GeF2 (P212121) by DFT-r2SCAN → shear modulus μ 7 GPa, Young's modulus E 17 GPa
rhombohedral BiErTe3 (R3m) by r2SCANh (remark: 4f moments left out) → net spin moment 0.00 μ_B/atom
tetragonal AlLaGe (I4_1md) by DFT-r2SCAN → net spin moment 0.00 μ_B/atom
rhombohedral Au6Ca2Ge3 (R-3c) by DFT-r2SCAN → mass per unit volume 11.06 g/cm³, energy relative to competing phases 69 meV/atom, cohesive energy 3.69 eV atom⁻¹, DOS at EF 0.31 per eV per atom
tetragonal WSi2 (I4/mmm) by DFT-r2SCAN → absolute reflectance anisotropy between polarizations at 555 nm 8 points
orthorhombic SnIn2ZnO6 (Ibca), temperature: 300 by Boltzmann equation in r2SCAN → Tr(κL)/3 (r2SCAN, T = 300 K) 5.38 W/(m K), lattice thermal conductivity along the least conductive direction at room temperature (BTE, r2SCAN) 5.34 W/(m K), ratio of maximum to minimum directional lattice thermal conductivity at room temperature from the Boltzmann transport equation with the r2SCAN functional 1.02, average frequency-normalised phonon linewidth at room temperature (Boltzmann transport, r2SCAN) 2.87 %, Wigner coherence term as a fraction of the total lattice thermal conductivity at room temperature (r2SCAN, Boltzmann transport) 14.47 %
orthorhombic WTiB (Cmcm), (010) surface plane by DFT-r2SCAN → surface energy γ 3.07 J m-2
monoclinic GeV3O9 (C2/c) by r2SCANh (remark: the magnetic order is undecided) → net spin moment 0.08 μ_B/atom
alpha-MnMoO4 (C2/m) by r2SCAN+U+rVV10, with HSE06's ε∞ → highest Γ-point phonon frequency including LO–TO splitting 995 cm^-1
tetragonal Al8Fe4Ca (I4/mmm) by DFT-r2SCAN → formation energy -0.30 eV atom⁻¹
orthorhombic GaCu2Y3 (Cmcm), (041) surface plane by DFT-r2SCAN → surface energy γ 1.13 J m-2
HgP4 (P-3m1) by r2SCAN+D4 → shear modulus μ 20 GPa, Young's modulus E 50 GPa
orthorhombic IrCa3Si3 (Cmcm) by DFT-r2SCAN → shear modulus μ 50 GPa, Young's modulus E 125 GPa
Pd5BiSe2 (I4/mmm) by r2SCAN, intrinsic part, bands filled at 300 K → collinear spin Hall conductivity from r2SCAN with spins parallel to the spin current 154 ħ/e S/cm, spin Hall conductivity (r2SCAN) 74 ħ/e S/cm
tetragonal SnBeAg2S4 (I-42m) by DFT-r2SCAN → cell volume per atom 21.1 Å³/atom
monoclinic Tl3Sr2Li (Cm) by DFT-r2SCAN → formation energy -0.42 eV atom⁻¹
Y4IrCd (F-43m) by DFT-r2SCAN → computed electronic band gap 0.00 eV
Sr2NiMoO6 (I4/m) by DFT-r2SCAN → mass per unit volume 5.84 g/cm³, energy relative to competing phases -27 meV/atom
BaAu2P4 (Fddd) by DFT-r2SCAN → B0 46 GPa
hexagonal BiSc2Se (P-6m2) by r2SCAN+rVV10 → formation energy -1.30 eV atom⁻¹
Nd5ThSb6 (C2/m) by r2SCAN+rVV10 → cell volume per atom 32.4 Å³/atom
Ag2CdSnTe3S (Cm) by r2SCAN+rVV10 → mass per unit volume 5.82 g/cm³, energy relative to competing phases 51 meV/atom, cohesive energy 2.96 eV atom⁻¹
tetragonal Ta2Ce3N6 (I4/mmm), (103) surface plane by DFT-r2SCAN → surface energy γ 1.38 J m-2
triclinic MoDyO4Br (P-1), (01-1) surface plane by DFT-r2SCAN → surface energy γ 0.45 J m-2
orthorhombic GaPd2La (Pnma) by Meep, on r2SCAN → extinction ratio of the wire grid at 193 nm 15.2 dB, WGP transmittance at 193 nm 27 %
monoclinic WZn2O4 (C2/c) by strained cells' levels (r2SCAN, without spin-orbit coupling) → deformation potential Ξ of the conduction band 1.2 eV
Cr3Pt5 (Cmmm) by DFT-r2SCAN → mass per unit volume 16.10 g/cm³, energy relative to competing phases 27 meV/atom, cohesive energy 5.26 eV atom⁻¹, DOS at EF 0.85 per eV per atom
IrTaO4 (I41md) by Boltzmann equation in r2SCAN → Wigner coherence term as a fraction of the total lattice thermal conductivity at room temperature (r2SCAN, Boltzmann transport) 3.17 %, ratio of maximum to minimum directional lattice thermal conductivity at room temperature from the Boltzmann transport equation with the r2SCAN functional 1.14, lattice thermal conductivity along the least conductive direction at room temperature (BTE, r2SCAN) 12.76 W/(m K), average frequency-normalised phonon linewidth at room temperature (Boltzmann transport, r2SCAN) 1.22 %, Tr(κL)/3 (r2SCAN, T = 300 K) 13.9 W/(m K)
trigonal ordered Mg0.8Cd0.2Te (P3m1) by perturbation theory (r2SCAN) → electronic contribution to the dielectric constant as entered in AMSET 5.4
orthorhombic In2Ca3O6 (Pbam) by r2SCAN with independent particles and HSE06's gap, where absorption reaches 1 per μm → photon energy at which the absorption coefficient reaches 1 μm⁻¹ 3.65 eV
LaGeBO5 stillwellite (P3_1) by Boltzmann equation in r2SCAN → Wigner coherence term as a fraction of the total lattice thermal conductivity at room temperature (r2SCAN, Boltzmann transport) 13.72 %, ratio of maximum to minimum directional lattice thermal conductivity at room temperature from the Boltzmann transport equation with the r2SCAN functional 1.82, smallest principal value of the lattice thermal conductivity tensor at room temperature calculated with the r²SCAN functional 2.66 W/(m K), average frequency-normalised phonon linewidth at room temperature (Boltzmann transport, r2SCAN) 2.04 %, κl,avg (300 K, phonon BTE, r2SCAN) 3.38 W/(m K)
InSnS3 (R-3) by Boltzmann equation in r2SCAN+rVV10 → Wigner coherence term as a fraction of the total lattice thermal conductivity at room temperature (r2SCAN, Boltzmann transport) 4.64 %, r2SCAN+rVV10 anisotropy ratio (max/min) of the lattice thermal conductivity at room temperature 6.12, lattice thermal conductivity along the least conductive direction at room temperature (BTE, r2SCAN) 0.80 W/(m K), average frequency-normalised phonon broadening at room temperature from r2SCAN including dispersion interactions 2.3 %, κl,avg (300 K, phonon BTE, r2SCAN) 3.54 W/(m K)